DFT results

Within r2SCAN on HSE06 geometries, V$_\text{Zn}$-Ag$_\text{Zn}$ in ZnO (charge 0, spin 1/2, about Cs symmetry, nucleus: Zn with 4 O at 1.94 to 2.01 Å, 2.01 Å from the atom with the most spin) is found to have an eQV_zz/h (⁶⁷Zn) of 15.5 MHz and a spin density integrated over the atom's Voronoi cell of 0.009 electrons.